Computed values

When LaNi$_2$RhGa$_4$ (R-3m) is calculated with DFT (r2SCAN), the ε$_2$^inter(3 eV) is 10 and the ε$_2$^inter(5 eV) is 9.0. We ran DFT (r2SCAN) on CaAu$_2$Sn (Fm-3m) and found that its ε$_2$^inter(3 eV) is 4.5 and its ε$_2$^inter(5 eV) is 6.1. We ran DFT (r2SCAN) on Hf$_3$Tc$_2$In (P4/mmm) and found that its ε$_2$^inter(3 eV) is 24 and its ε$_2$^inter(5 eV) is 11. When HfTiAl (P6$_3$/mmc) is calculated with DFT (r2SCAN), the ε$_2$^inter(3 eV) is 16 and the ε$_2$^inter(5 eV) is 7.4. When LaPdAgGe$_2$ (I-4m2) is calculated with DFT (r2SCAN), the ε$_2$^inter(0.5 eV) is 18, the ε$_2$^inter(0.75 eV) is 23, the ε$_2$^inter(1 eV) is 20, the ε$_2$^inter(1.25 eV) is 13, the ε$_2$^inter(1.5 eV) is 12 and the ε$_2$^inter(2 eV) is 13. We ran DFT (r2SCAN) on Pd3Cu3In2 (Pmmm) and found that its ε$_2$^inter(0.5 eV) is 90, its ε$_2$^inter(0.75 eV) is 58, its ε$_2$^inter(1 eV) is 34, its ε$_2$^inter(1.25 eV) is 22, its ε$_2$^inter(1.5 eV) is 17 and its ε$_2$^inter(2 eV) is 14. When BaPt$_2$GaSn (P4/nmm) is calculated with DFT (r2SCAN), the ε$_2$^inter(0.5 eV) is 84, the ε$_2$^inter(0.75 eV) is 49, the ε$_2$^inter(1 eV) is 36, the ε$_2$^inter(1.25 eV) is 21, the ε$_2$^inter(1.5 eV) is 17 and the ε$_2$^inter(2 eV) is 14. When BiSc$_3$N$_2$ (P6$_3$/mmc) is calculated with DFT (r2SCAN), the ε$_2$^inter(3 eV) is 5.4 and the ε$_2$^inter(5 eV) is 11. When CaY$_2$ScBi$_4$ (P2/m) is calculated with r2SCAN+rVV10, the ε$_2$^inter(3 eV) is 11 and the ε$_2$^inter(5 eV) is 9.5. We ran DFT (r2SCAN) on Ca$_2$Pt$_9$Al$_{16}$ (Immm) and found that its ε$_2$^inter(3 eV) is 11 and its ε$_2$^inter(5 eV) is 7.3. We ran DFT (r2SCAN) on HfTaC (P3m1) and found that its ε$_2$^inter(3 eV) is 13 and its ε$_2$^inter(5 eV) is 9.4. We ran DFT (r2SCAN) on Ti2MoZn (P4/mmm) and found that its ε$_2$^inter(3 eV) is 22 and its ε$_2$^inter(5 eV) is 8.1. We ran DFT (r2SCAN) on Hf2TaBi (P4/mmm) and found that its ε$_2$^inter(3 eV) is 17 and its ε$_2$^inter(5 eV) is 15. We ran DFT (r2SCAN) on Mg$_2$ZnInGa (P2$_1$/m) and found that its ε$_2$^inter(3 eV) is 12 and its ε$_2$^inter(5 eV) is 2.3. When BaPt$_4$Zn$_6$ (P-6m2) is calculated with DFT (r2SCAN), the ε$_2$^inter(0.5 eV) is 120, the ε$_2$^inter(0.75 eV) is 74, the ε$_2$^inter(1 eV) is 52, the ε$_2$^inter(1.25 eV) is 39, the ε$_2$^inter(1.5 eV) is 30 and the ε$_2$^inter(2 eV) is 18. We ran DFT (r2SCAN) on Zr6Sb2P (P-62m) and found that its ε$_2$^inter(3 eV) is 11 and its ε$_2$^inter(5 eV) is 6.7.